Simulation summary

- monoclinic Rb₃Cs₃Cl₂Br₄ (#5): optB88-vdW E_mix (ref. Cs₃ClBr₂ and Rb₃ClBr₂, both Immm) 4.669 meV/atom